Calculated properties

AM05 run on PdNiGe in P3m1, no. 156 finished: density of states within about 0.2 eV of the Fermi level = 0.506 states/eV per atom
SevenNet-l3i5 (machine-learned potential) run on Bi2FeNiO6 in R3, no. 146 finished: bulk modulus = 65 GPa
SevenNet-l3i5 (machine-learned potential) run on MnFe2Pd4Pt5 in Pmm2, no. 25 finished: lowest optical phonon at the zone centre (negative if imaginary) = 64.05 cm⁻¹
PBEsol run on Cs2CuInI6 in Fm-3m, no. 225 (remark: doubtful: it includes the strain energy of another functional's geometry) finished: formation energy = -1.01 eV per atom
PBEsol run on ordered Ta0.25Nb0.75Se2 in P2/m, no. 10, +1.5% axial strain in the [100] direction finished: longest distance from Nb to its first shell of neighbours = 2.611 Å
PET-OMat-S (machine-learned potential) run on TiW3Co8 in P-4m2 (remark: without LO-TO splitting) finished: highest zone-center phonon = 390 cm⁻¹
PBE run on Zr2Nb2Cr5Mn3 in P63/mmc, no. 194 finished: lattice constant a = 4.988 Å, lattice constant c = 15.97 Å
PBEsol run on Sc3InAlN5 in I4mm, no. 107, +3% (110) biaxial strain (remark: doubtful: the gap is so narrow that the bands may be inverted) finished: electron effective mass = 0.24 electron masses
r²SCAN run on Ru2IrCo in P3m1, no. 156, +2% (0001) biaxial strain finished: magnetic moment = 0.53 μB per atom
PBE+D3(BJ) run on ordered PtS0.5Se1.5 in P21/m, no. 11, -1% axial strain in the [001] direction finished: lattice constant a = 4.846 Å, lattice constant b = 7.458 Å, lattice constant c = 6.382 Å, density = 9.492 g/cm³, mean distance to the nearest neighbour = 2.457 Å, shortest distance from Pt to its first shell of neighbours = 2.403 Å
PBE+D3(BJ) run on Br2Cl3F3 in Cm, no. 8, +1.5% (001) biaxial strain finished: hole mass (harmonic mean over directions) = 3.415 m_e, energy relative to the unstrained cell = 0.118 meV/atom, mean in-plane stress, positive in tension = 0.202 GPa
PBEsol run on W2S3Se, sheet, +1.5% biaxial strain in its plane (remark: doubtful) finished: ionization energy = 5.41 eV